DFT results

With transition-state theory on HSE06-D3(BJ)//r2SCAN+rVV10 with a ωB97M-V cluster correction, we obtain for the reaction Si-H* + Si2Cl6 → Si-Si(SiCl3)Cl2* + HCl (ligand exchange on a hydrogen-ended surface; SiCl3 = trichlorosilyl) on 4H-SiC(0001), with one H on each top Si atom (periodic cell with a 0.98 nm² cross section) (remark: not checked against measurements; on the hexagonally stacked one of this polytype's two terraces) a log10 of the gas-surface reaction rate per available site (s⁻¹) at a reactant partial pressure of 1 Torr and 100 °C of -42.5, a log10 of the gas-surface reaction rate per available site (s⁻¹) at a reactant partial pressure of 1 Torr and 200 °C of -33.4, a log10 of the gas-surface reaction rate per available site (s⁻¹) at a reactant partial pressure of 1 Torr and 300 °C of -27.4, a log10 of the gas-surface reaction rate per available site (s⁻¹) at a reactant partial pressure of 1 Torr and 400 °C of -23.1, a log10 of the rate constant (s⁻¹) for reaction from the adsorbed state at 100 °C of -37.2 and a log10 of the rate constant (s⁻¹) for reaction from the adsorbed state at 200 °C of -26.6.
Calculations on the mean line of the regular O atoms inside the amorphous Al2O3 in a stack of Al$_2$O$_3$/SiO$_2$ bilayer on (001) silicon with HSE06 ΔSCF (remark: one small model of the interface; includes this model's interface dipole) yield an O 1s core-level shift relative to the mean binding energy inside the amorphous SiO$_2$ on the channel's top face of -0.63 eV.
With r²SCAN, we obtain for CoSi2 (Fm-3m) (fluorite-type structure, in tension along [100], other stresses relaxed) (remark: run without spin, though a magnetic state lies lower at the highest stress) a transverse strain along [010] at 1% tensile strain of -0.4 %, a transverse strain along [010] at 2.5% tensile strain of -0.9 %, a transverse strain along [010] at 5% tensile strain of -1.8 %, a transverse strain along [010] at 7.5% tensile strain of -2.7 %, a transverse strain along [010] at 10% tensile strain of -3.4 % and a transverse strain along [010] at 12.5% tensile strain of -4.2 %.
With B2GP-PLYP-D3(BJ)//ωB97X-D3(BJ), we obtain for GaH(g) + e⁻ → Ga⁻(g) + H(g) (remark: not checked against measurements; an atom's spin-orbit lowering may be too small) a thermochemical threshold at 0 K of 2.54 eV.